Formula & Symmetry & Case & Method & Remark & Result & lab value \\
\hline
hexagonal PdSr3 & P6322 & - & TM & doubtful: the average over energy may be far from the value at the Fermi level itself, and can even change the other way & density of states within about 0.2 eV of the Fermi energy 0.619 states/eV per atom & - \\
rhombohedral Ni3N2 & R-3c & - & MN15-L & - & density of states within about 0.2 eV of the Fermi energy 1.052 states/eV per atom & - \\
cubic Sc6Mg2O & Fm-3m & - & HSE12s & - & density of states within about 0.2 eV of the Fermi energy 0.753 states/eV per atom & - \\
Pd3Sb2Sn3 & R-3m & - & rev-vdW-DF2 & - & density of states within about 0.2 eV of the Fermi energy 0.492 states/eV per atom & - \\
orthorhombic Sc2GeSe & Cmcm & - & DFT-r2SCAN & - & density of states within about 0.2 eV of the Fermi energy 0.424 states/eV per atom & - \\
Heusler Co2MnSi & Fm-3m & +2.4% biaxial strain in the (001) plane & DFT-HSE06 & - & density of states within about 0.2 eV of the Fermi energy 0.227 states/eV per atom; degree of spin polarisation around E_F 51.06 %; maximum spin magnetic moment on a single atom 3.476 Bohr magnetons & unstrained Co2MnSi (L21, Fm-3m): ordered moment = 3.6 μB (for Mn) \\
CuCN2 & R-3m & -4.5% uniaxial strain along [0001] & r2SCAN+D3(BJ) & - & density of states within about 0.2 eV of the Fermi energy 0.454 states/eV per atom; average v_F 4.146 10⁵ m/s & - \\
hexagonal Fe6CGe2 & P-62m & - & DFT-PBEsol & - & density of states within about 0.2 eV of the Fermi energy 0.762 states/eV per atom; degree of spin polarisation around E_F -59.28 %; Hill shear modulus 80.03 GPa; VRH-averaged elastic modulus E 214.1 GPa; C11 307.3 GPa; C12 203.5 GPa & - \\